First-principles data

TiSbS<sub>4</sub> (P2/m, No. 10) / r²SCAN+rVV10 / formation energy from the elements -0.8 eV atom⁻¹
Sr<sub>2</sub>Rh<sub>3</sub>Si (R-3m, No. 166) / r²SCAN / formation energy from the elements -0.6 eV atom⁻¹
Cs<sub>3</sub>AsO<sub>4</sub> (Pnma, No. 62) / r²SCAN / formation energy from the elements -1.9 eV atom⁻¹ [observed: Cs3AsO4 (phase not stated): formation enthalpy -1668.5 kJ/mol (298.15 K)]
La2AgAu4Ga3 (P-4m2) / r²SCAN / formation energy from the elements -0.7 eV atom⁻¹
MgIr<sub>2</sub>Al (Fm-3m, No. 225) / r²SCAN / formation energy from the elements -0.8 eV atom⁻¹
Ba<sub>6</sub>BiSe<sub>2</sub>Br<sub>3</sub> (C2/m, No. 12) / r²SCAN+rVV10 / formation energy from the elements -2.0 eV atom⁻¹
C<sub>12</sub>H<sub>12</sub>F<sub>4</sub>I<sub>2</sub>N<sub>2</sub> (P-1, No. 2) / r²SCAN+rVV10 / formation energy from the elements -0.3 eV atom⁻¹
RbNa2NbO4 (I-42m) / r²SCAN / formation energy from the elements -2.4 eV atom⁻¹
C15H11ClLiN3O4 (P-1) / r²SCAN+rVV10 / formation energy from the elements -0.1 eV atom⁻¹
Na<sub>2</sub>Hg(SO<sub>4</sub>)<sub>2</sub> (C2/c, No. 15) / r²SCAN / formation energy from the elements -1.6 eV atom⁻¹
Ca<sub>3</sub>MgNi<sub>8</sub> (R3m, No. 160) / r²SCAN / formation energy from the elements -0.1 eV atom⁻¹
Co3(C4O4)2(OH)2 (C2/m) / r²SCAN / formation energy from the elements -0.7 eV atom⁻¹
Sr6AsS4 (Cmcm) / r²SCAN+rVV10 / formation energy from the elements -2.1 eV atom⁻¹
TaWNi<sub>14</sub> (P4/mmm, No. 123) / r²SCAN / formation energy from the elements -0.1 eV atom⁻¹
Ba<sub>4</sub>HgIn (P4/mmm, No. 123) / r²SCAN / formation energy from the elements -0.4 eV atom⁻¹
MgAu<sub>3</sub>Zn<sub>2</sub> (Cmmm, No. 65) / r²SCAN / formation energy from the elements -0.4 eV atom⁻¹